Computed values

polar orthorhombic Hf0.5Zr0.5O2 (space group 29) with a cation-site Ti fraction of 12.5%, biaxially strained (+2%) (001) film, single Hf14Zr14Ti4O64 SQS, coherent polarization reversal by exchange of the polar and nonpolar spacer layers | r2SCAN+rVV10 (remark: not checked against measurements) | ΔE(reversed − initial), same dopant site occupancy: -4.9 meV per formula unit | P_sp (half the switching charge along c): 37.6 μC/cm²
HfO2 (polar orthorhombic Pca2₁) doped with Sc on 6.25% of the cation sublattice and charge-balanced by vacancies on 1.56% of O sites, Hf30Sc2O63 SQS (one configuration), (001) film strained biaxially by +2%, collective polarization reversal, o-t-o path | GGA-PBEsol (remark: not checked against measurements; the tetragonal structure is no minimum here, so the path may pass by others) | ΔE(reversed − initial), same dopant site occupancy: 5.7 meV per formula unit | P_sp (half the switching charge along c): 44.1 μC/cm²
polar Pca2₁ HfO2 with cation-site fractions of 9.38% Y and 9.38% V, fully relaxed at zero stress, one Hf26Y3V3O64 special quasirandom structure, uniform switching path that exchanges the polar and spacer layers | GGA-PBEsol (remark: not checked against measurements) | ΔE(reversed − initial), same dopant site occupancy: 11.5 meV per formula unit | P_sp (half the switching charge along c): 45.7 μC/cm²
HfO2 (orthorhombic, Pca21, polar) with 3.12% of the anions replaced by N and 3.12% by H, homogeneous switching via polar/spacer layer exchange, stress-free Hf32O60N2H2 cell | r²SCAN (remark: not checked against measurements) | ΔE(reversed − initial), same dopant site occupancy: 38.3 meV per formula unit | P_sp (half the switching charge along c): 50.5 μC/cm²
HfO2 (polar orthorhombic Pca2₁) doped with Y on 6.25% of the cation sublattice and charge-balanced by vacancies on 1.56% of O sites, biaxially strained (+2%) (111) film, single Hf30Y2O63 SQS, coherent polarization reversal by exchange of the polar and nonpolar spacer layers | GGA-PBEsol (remark: not checked against measurements) | ΔE(reversed − initial), same dopant site occupancy: 9.3 meV per formula unit | P_sp (half the switching charge along c): 43.1 μC/cm²
Hf0.5Zr0.5O2 in the polar orthorhombic phase (space group Pca2_1, No. 29) with uncompensated V_O on 3.12% of O sites, biaxially strained (+2%) (111) film, single Hf16Zr16O62 SQS, coherent polarization reversal by exchange of the polar and nonpolar spacer layers | r2SCAN+rVV10 (remark: not checked against measurements) | ΔE(reversed − initial), same dopant site occupancy: 13.2 meV per formula unit | P_sp (half the switching charge along c): 49.5 μC/cm² | P_s along the film normal: 28.3 μC/cm²
calcium- and zirconium-codoped wurtzite AlN, with 16.7% and 16.7% of cation sites occupied, respectively, (0001) layer under equibiaxial strain of -3%, one Al32Ca8Zr8N48 special quasi-random cell, domain-wall-free polarity inversion through the h-BN-like layered structure | LDA (remark: not checked against measurements) | ΔE(reversed − initial), same dopant site occupancy: -15.8 meV per formula unit | P_sp (half the switching charge along c): 129.4 μC/cm²